Simulation summary

O_i near the a-Al2O3/a-SiO2 interface, 0.3 Å into the amorphous SiO2 from interface 2, bonded to 1 Al + 1 O + 1 Si at charge 0, bonded to 3 Al at charge -2, Fermi level at the VBM of amorphous Al2O3, against O2 molecules
functional: HSE06 hybrid DFT
remark: one site in one model; not checked against measurements
E^f (q = 0): 1.33 eV

atomic H adsorbed on Si-terminated NiSi2(111) precovered with 15.6 Si per nm², 1.15 nm² cell
functional: RPBE//rev-vdW-DF2
remark: the same calculation in rev-vdW-DF2 missed its lab check on clean surfaces
formation energy w.r.t. H2 gas: -0.06 eV
ΔΔE_ads vs. clean surface (positive = weaker binding): 0.16 eV

CH2C(CH2)N adsorbed on Ni/Si-terminated NiSi(010) (axes b < a < c)
functional: rev-vdW-DF2
remark: this method missed its lab check
formation energy taking CH4(g), NH3(g) and H2(g) as reference states: 2.20 eV

CHCHCHC on θ-CuAl2(101), Al/Cu termination
functional: RPBE//rev-vdW-DF2
remark: the same calculation in rev-vdW-DF2 missed its lab check
formation energy referenced to gas-phase CH4 and H2: 6.73 eV

atomic H adsorbed on Al/Rh-terminated RhAl(110) precovered with 5.9 Al(CH3) per nm², in-plane cell area 1.01 nm²
functional: rev-vdW-DF2
remark: this method missed its lab check on clean surfaces
formation energy w.r.t. H2 gas: 0.00 eV
ΔΔE_ads vs. clean surface (positive = weaker binding): 0.50 eV

oxygen vacancy (V_O) in amorphous indium lanthanum oxide with In:La = 5:1, mean over sites, Fermi level at the conduction band minimum, against ½O2
functional: HSE06 (relaxed in HSE06)
remark: a learned potential made the glass; not checked against measurements; some of its traps are shallow in r2SCAN, and may ionise in a larger cell; at some sites another trap is over 1 eV lower
defect formation energy E^f[X^q] for q = 0: 3.67 eV

RhCl adsorbed on Rh(211) precovered with 15.0 O per nm², 1.07 nm² cell
functional: optB88-vdW//rev-vdW-DF2
remark: the same calculation in rev-vdW-DF2 missed its lab check on clean surfaces; the surface itself rearranges; the layer rearranges into a higher form than its reference, and a lower one may exist; the search may have missed a lower arrangement of the layer
formation energy E_f with respect to solid rhodium and gaseous HCl and H2: -0.02 eV
ΔΔE_ads vs. clean surface (positive = weaker binding): 1.17 eV

SiFI/HfSi(210) adsorption system (Si-terminated surface, crystal axes chosen so that b < c < a)
functional: r²SCAN+rVV10//rev-vdW-DF2
remark: the same calculation in rev-vdW-DF2 missed its lab check
reaction energy of formation from gaseous HF, SiH4, HI and H2: -3.08 eV

Ga on As's site near the interface of Al2O3 on In0.5Ga0.5As(110), 3.1 Å into the In0.5Ga0.5As from interface 1, the upper (110) face of In0.5Ga0.5As against Al2O3, at a site bonded to 2 Ga + 2 In, Fermi level at the VBM of In0.5Ga0.5As, against α-Ga and grey As
functional: r2SCAN meta-GGA
remark: one site in one model; not checked against measurements
E^f (q = +2): 2.20 eV
E^f (q = +1): 2.02 eV
E^f (q = 0): 1.69 eV
E^f (q = -1): 2.30 eV
E^f (q = -2): 2.85 eV

Al(EtCp)I adsorbed on Al-terminated NiAl(100)
functional: rev-vdW-DF2
remark: this method missed its lab check; an adsorbate's ring lies on the surface, and has nearly left its metal
formation energy referenced to solid Al and gas-phase CH4, HI and H2: 3.34 eV

CHOH/Ir(111) with 1.2 EtCp nm⁻² preadsorbed, in-plane cell area 1.61 nm²
functional: r²SCAN+rVV10//rev-vdW-DF2
remark: the same calculation in rev-vdW-DF2 missed its lab check on clean surfaces
formation energy taking CH4(g), H2O(g) and H2(g) as reference states: 1.11 eV

C2H5 adsorbed on the (0001) surface of ruthenium precovered with 1.3 hfac per nm², 1.59 nm² cell, hfac: hexafluoroacetylacetonate
functional: rev-vdW-DF2
remark: this method missed its lab check on clean surfaces
formation energy referenced to gas-phase CH4 and H2: 0.59 eV

interstitial In near the interface of amorphous HfO2 on amorphous In3GaZn2O8, 6.2 Å into the amorphous In3GaZn2O8 from interface 2, bonded to 6 O at charge +3, Fermi level at the VBM of amorphous In3GaZn2O8, against tetragonal In
functional: HISS
remark: one site in one model; includes a wider rearrangement of the stack; the defect moves or rebonds away from this site; not converged with the cell's size; a hybrid's energy for a metal is a doubtful reference; not checked against measurements
E^f (q = +3): -8.58 eV

vacant N site near the boundary between Al2O3 and Al0.25Ga0.75N(0001), 6.1 Å into the Al0.25Ga0.75N from interface 2, the N face, (000-1), of Al0.25Ga0.75N against Al2O3, at a site bonded to 4 Ga, Fermi level at the VBM of Al0.25Ga0.75N, against N2 molecules
functional: HISS
remark: one site in one model; not converged with the cell's size; not checked against measurements
E^f (q = +3): -2.28 eV

oxygen vacancy (V_O) in the vicinity of the SiO2/Si(111) interface, d = 2.4 Å into a-SiO2 from interface 1, 2 Si nearest neighbors, E_F − E_V(Si) = 0, O2-molecule chemical potential
functional: HSE06 hybrid DFT
remark: one site in one model; not checked against measurements
E^f (q = 0): 5.32 eV

interstitial hydrogen near the interfaces of a HfO2/SiO2 bilayer dielectric on Si(110), 0.1 Å into the Si from interface 1, the upper (110) face of Si against SiO2, bonded to 1 O at charge +1, bonded to 1 Si at charge -1, Fermi level at the VBM of Si, against H2 molecules
functional: HSE06 hybrid DFT
remark: one site in one model; not checked against measurements
E^f (q = -1): 2.11 eV

cyclo[CH2CH2CH2CH2CH] adsorbed on Pt(111)
functional: RPBE//rev-vdW-DF2
remark: the same calculation in rev-vdW-DF2 missed its lab check
formation energy referenced to gas-phase CH4 and H2: 4.93 eV

CH3C(C)(CH3)NH2/W(110) adsorption system
functional: optB88-vdW//rev-vdW-DF2
remark: the same calculation in rev-vdW-DF2 missed its lab check
formation energy taking CH4(g), NH3(g) and H2(g) as reference states: 1.31 eV

SiH2I adsorbed on Ru/Si-terminated CsCl-type RuSi(110) precovered with 3.1 PF3 per nm², in-plane cell area 0.97 nm²
functional: r²SCAN+rVV10//rev-vdW-DF2
remark: the same calculation in rev-vdW-DF2 missed its lab check on clean surfaces
formation energy taking SiH4(g), HI(g) and H2(g) as reference states: -2.19 eV
ΔΔE_ads vs. clean surface (positive = weaker binding): 0.23 eV

interstitial H near the SiO2 interfaces with the +c and −c polar faces of 4H-SiC (interface model 3), 0.1 Å into the amorphous SiO2 from interface 2, the C face, (000-1), of 4H-SiC against SiO2, bonded to 1 C at charge +1, bonded to 1 Si at charge -1, Fermi level at the VBM of 4H-SiC, against H2 molecules
functional: HISS
remark: one site in one model; not checked against measurements
E^f (q = +1): -1.15 eV
E^f (q = 0): 2.17 eV

SiH3 adsorbed on the CH3-precovered Si-terminated Mo3Si(110) surface (7.4 CH3/nm²), in-plane cell area 1.35 nm²
functional: RPBE//rev-vdW-DF2
remark: the same calculation in rev-vdW-DF2 missed its lab check on clean surfaces; the layer rearranges into a lower form than its reference
formation energy referenced to gas-phase SiH4 and H2: 0.39 eV
ΔΔE_ads vs. clean surface (positive = weaker binding): 1.07 eV

HCO adsorbed on Al/Ru-terminated RuAl(110)
functional: RPBE//rev-vdW-DF2
remark: the same calculation in rev-vdW-DF2 missed its lab check
formation energy taking CH4(g), H2O(g) and H2(g) as reference states: 1.46 eV

O_i in a-In-Ga-Zn-O (In:Ga:Zn = 2:1:1), site where it relaxes to a peroxide ion in the 0 charge state, one O coordinated to In at 2.12 and 2.22 Å, the other to Zn at 2.01 Å and In at 2.16 Å, Fermi level at the CBM, relative to ½O2
functional: HISS
remark: a learned potential made the glass; not checked against measurements, and a related check on crystals missed; a single hole may be bound too weakly; one site in one model
defect formation energy E^f[X^q] for q = -1: 0.06 eV

AlH(CH3) adsorbed on Al/Cu-terminated η2-CuAl(001) (axes b < c < a)
functional: r²SCAN+rVV10//rev-vdW-DF2
remark: the same calculation in rev-vdW-DF2 missed its lab check
formation energy from bulk Al and gaseous CH4: -0.19 eV

H atom trapped in an O vacancy in amorphous In-Ga-Sn-Zn oxide (In:Ga:Sn:Zn = 2:1:1:2), mean over sites, E_F = E_c, versus ½O2 and ½H2
functional: HSE06 hybrid DFT
remark: a learned potential made the glass; not checked against measurements; some of its traps are shallow in r2SCAN, and may ionise in a larger cell; at some sites another trap is over 1 eV lower
defect formation energy E^f[X^q] for q = -1: 4.58 eV

O_i near the a-HfO2/a-In2O3 interface, 2.9 Å into the amorphous In2O3 from interface 2, bonded to 1 Hf + 2 In at charge +1, bonded to 4 In at charge -2, Fermi level at the VBM of amorphous In2O3, against O2 molecules
functional: HISS
remark: one site in one model; its depth differs with its charge; not checked against measurements
E^f (q = -1): 3.80 eV

C2H5 adsorbed on Mo(110) precovered with 2.3 (EtCp) per nm², 1.75 nm² cell
functional: RPBE//rev-vdW-DF2
remark: the same calculation in rev-vdW-DF2 missed its lab check on clean surfaces
formation energy referenced to gas-phase CH4 and H2: 2.16 eV

single arsenic vacancy near the interface of fully strained In0.5Ga0.5P on (001)-oriented GaAs, 2.1 Å into the GaAs from interface 1, at a site bonded to 4 Ga, Fermi level at the VBM of GaAs, against grey As
functional: HISS
remark: one site in one model; not checked against measurements
E^f (q = +3): 3.05 eV
E^f (q = +2): 3.29 eV
E^f (q = +1): 3.35 eV
E^f (q = 0): 4.35 eV
E^f (q = -1): 5.37 eV

O_i near the a-HfO2/a-InGa3Zn2O8 interface, 0.3 Å into the amorphous InGa3Zn2O8 from interface 1, bonded to 1 O + 2 Zn at charge +1, bonded to 2 Hf + 2 Zn at charge -2, Fermi level at the VBM of amorphous InGa3Zn2O8, against O2 molecules
functional: r2SCAN meta-GGA
remark: one site in one model; not converged with the cell's size; not checked against measurements
E^f (q = +1): -0.36 eV

oxygen vacancy near the a-La2O3/a-SiO2 interface, depth 6.1 Å in a-La2O3 from interface 1, site with 4 La bonds, Fermi level at the a-La2O3 valence-band maximum, referenced to O2 molecules
functional: HISS
remark: one site in one model; a nearby site is lower; a lower state of another sort isn't counted; a lower structure may be missing; not checked against measurements
E^f (q = +2): -1.91 eV

an O vacancy near the interface of amorphous HfO2 on amorphous Al2O3, 5.0 Å into the amorphous Al2O3 from interface 1, at a site bonded to 3 Al, Fermi level at the VBM of amorphous HfO2, against O2 molecules
functional: r2SCAN meta-GGA
remark: one site in one model; includes a wider rearrangement of the stack; a lower state of another sort isn't counted; not converged with the cell's size; an unsure charge correction; a lower structure may be missing; not checked against measurements
E^f (q = +2): 1.55 eV

SiI2OC(CH3)(CHC(CH3)(O)) adsorbate on the Co/Si-terminated (110) surface of CoSi2
functional: optB88-vdW//rev-vdW-DF2
remark: the same calculation in rev-vdW-DF2 missed its lab check
formation energy against CH4(g), H2O(g), SiH4(g), HI(g) and H2(g): 0.59 eV